Compound & Symmetry & Case & Method & Result \\
\hline
gallium(II) sulfide & R-3m, no. 166 & Fe_Ga, 1 out of 14 & DFT-HSE06 & theoretical electronic gap between occupied and empty levels 1.085 eV; total magnetic moment per cell 5 Bohr magnetons; maximum local spin moment 3.746 Bohr magnetons \\
La3AlO6 & Cmc2_1, no. 36 & Br_O (site 3 of 4), 1 out of 24 & r2SCAN+D3(BJ)-ATM & total magnetic moment per cell 1 Bohr magnetons; maximum local spin moment 0.068 Bohr magnetons \\